Calculated properties

Ag2GeS2Te (No. 36) / GGA-PBEsol / harmonic mean of the directional hole effective masses: 0.128 mₑ